First-principles data

formula	symmetry	case	theory	remark	result
In2PdNi	P4/mmm	-	AM05	without LO-TO splitting	highest phonon wavenumber at q = 0 (without LO–TO splitting) 195 cm^-1
GaAl2As3	Imm2	at p = 4 GPa	r2SCAN	-	longest Al–X distance (X = first-shell neighbor) 2.418 Å; (V − V_0)/V_0 -4.695 %
WFe3Si2	P4/mmm	-	LDA	-	D(E) averaged from about 0.2 eV below to about 0.2 eV above E_F 0.537 states/eV per atom
Cs2Na2Mg4As3P	I4mm	at p = 2 GPa	r2SCAN	-	length of lattice vector a 6.200 Å; unit-cell edge length c 16.58 Å; crystal density 3.464 g/cm3; mean nearest-neighbour (NN) spacing 2.882 Å; shortest bond length from Na to its first coordination sphere 3.193 Å; longest Na–X distance (X = first-shell neighbor) 3.220 Å
InAl4P4Sb	R3m	-	PET-MAD-S 1.6+D3(BJ) (machine-learned potential)	-	formation energy -0.49 eV/atom
HfPdAgGa	F-43m	-	PBEsol	-	volume 16.5 Å³ per atom
BiCuSeO	P4/nmm	at p = 3 GPa	r2SCAN	-	computed lowest direct bandgap 0.804 eV
HfPdCu	P4/nmm	-	PBEsol	-	ρλ along the c-axis 21.85 10⁻¹⁶ Ω m²
Cd4SSe3	Pm	-	r2SCAN-L	-	formation energy -0.72 eV/atom
Sn2Pb3Se2Te3	R3m	-	vdW-DF-cx	-	volume 30.7 Å³ per atom
Mo3WO6	R3	-	r2SCAN	-	formation energy -1.83 eV/atom
RaAuOF	P4/nmm	-	HSE06	-	electron band mass 0.47 m₀
Al2PAs	P3m1	on the lattice of Ga2PAs	r2SCAN	without LO-TO splitting	highest phonon wavenumber at q = 0 (without LO–TO splitting) 471 cm^-1
Hf2Se3S	P-3m1	-	PET-OMat-S+D3(BJ) (machine-learned potential)	-	formation energy -1.43 eV/atom
W3Mo	Ama2	-	r2SCAN	-	volume 16.1 Å³ per atom
Kr	Pm-3n	-	SevenNet-l3i5+D3(BJ) (machine-learned potential)	-	volume 52.0 Å³ per atom